DFT results

At the r²SCAN level, MnCoZn4 [P4/mmm] (-3% uniaxial strain along [100]) (remark: doubtful; without LO-TO splitting) shows a highest phonon wavenumber at q = 0 (without LO–TO splitting) of 236 1/cm.